Simulation summary

[r²SCAN] Mg₅Zn (P4/mmm, #123), Oᵢ⁰ defect, supercell size: 54 atoms, chemical potential limit: Zn-rich: ΔEf = -4.35 eV
[HSEsol] Hf2Rh2In (P4/mbm), (100) surface, 11.3 Å film: vacuum work function = 3.72 eV
[PBEsol] TaNb5Ga2N2 (Amm2): longitudinal acoustic velocity (polycrystalline average) = 6.177 km/s, transverse acoustic velocity vT in polycrystalline form = 3.298 km/s, Debye temperature from elastic constants = 452.8 K
[r²SCAN] Ti2TaGe (P4/mmm): mean atomic volume = 16.3 Å³ per atom
[HSE06] zirconium monosilicide (ZrSi) (C2/c, #15): computed energy band gap = 0.00 eV [observed: ZrSi (B27, Pnma): band gap = 0 eV (metallic, no gap)]
[HSE06] ordered CuGa₀.₇₅Al₀.₂₅O₂ (P2/m, #10), Pb_{Cu} defect (site 1 of 2), substitution level 1/8 (remark: doubtful): computed maximum bandgap in the neighbourhood of the Fermi energy = 0.900 eV
[PET-OMAD-S (machine-learned potential)] RhAsTe (P2₁3, #198): longitudinal acoustic velocity (polycrystalline average) = 4.931 km/s, transverse acoustic velocity vT in polycrystalline form = 2.759 km/s, Debye temperature from elastic constants = 339.5 K
[MACE-MPA-0 (machine-learned potential)] Y₂Mn₂Ga₂B (C2/m, #12): GH = 33.21 GPa, VRH-averaged elastic modulus E = 86.57 GPa, Poisson's ratio (Hill) = 0.303, longitudinal acoustic velocity (polycrystalline average) = 4.489 km/s, transverse acoustic velocity vT in polycrystalline form = 2.385 km/s, Debye temperature from elastic constants = 303.9 K